Simulation summary

When rhombohedral S₆SnTaTi (space group R3) is calculated with r²SCAN+D3(BJ), the ΔE_f is -1.09 eV per atom.

We ran PET-OMat-S (machine-learned potential) on a neutral Hf vacancy (site 2 of 4) in Hf4ZrCN4 (space group Cm) (30-atom cell, from the pure elements) and found that its defect formation enthalpy ΔH_f is 4.57 eV.

When a (010) slab of orthorhombic As₄GaIn₄P (space group Imm2) (d_slab = 4.2 Å) is calculated with PBEsol, the ionization energy is 5.03 eV.

When neutral gallium on the aluminum site (Ga_Al) (site 1 of 3) in monoclinic ordered Ga₀.₅Al₀.₅N (space group Cm) (periodic cell with 24 atoms) is calculated with TPSS, the theoretical E_LUMO − E_HOMO is 2.776 eV.

When a (001) slab of bcc Fe (space group Im3̄m) (d_slab = 7.0 Å) is calculated with MEAM (force field), the surface energy γ is 2.51 J/m2. Experiment gives Fe (bcc, Im-3m) a mean surface energy of 2.1 J/m².

When a two-dimensional crystal of hexagonal O₂Sn (space group P6₃mc) (5 layers thick) is calculated with LDA, the theoretical minimum direct band gap is 1.946 eV. In the lab, O2Sn (P42/mnm) shows a band gap of 3.5 eV (n-type electrode).

We ran PBEsol on trigonal AsBInP (space group P3m1) and found that its unit-cell edge length a is 3.709 angstrom, its unit-cell parameter c is 6.387 angstrom, its volumetric mass density is 5.052 g/cc, its mean NN distance is 2.147 angstrom and its closest atom–atom distance is 1.953 angstrom.

We ran PBE on a (110) slab of CsCl-type AlCo (d_slab = 7.9 Å) (remark: doubtful: it includes the strain energy of another functional's geometry) and found that its surface energy γ is 2.11 J/m2.

We ran PBE on the (11-20) surface of PtCuAl3 (space group P3m1) (8.5 Å film) and found that its vacuum work function is 4.60 eV.

We ran PBE on a (112̄0) slab of trigonal N₂SiZn (space group P3m1) (d_slab = 7.6 Å) and found that its theoretical minimum direct band gap is 1.098 eV.

When a two-dimensional crystal of monoclinic NbS₂Se₂Ta (space group C2/m) (1L) is calculated with PBE, the density of states within about 0.2 eV of the Fermi energy is 0.513 states/eV per atom.

We ran PET-OMat-S (machine-learned potential) on LaEuVPO8 (space group I-4m2) and found that its atomic volume is 14.6 Å³/atom.